M06-2X predicts that In₂CuAsTe₂ (F222, orthorhombic) has a theoretical band gap of 3.12 eV. HSE12 predicts that Ta6Mo5Co (Immm) has a density of states within about 0.4 eV of the Fermi energy of 0.441 states/eV per atom.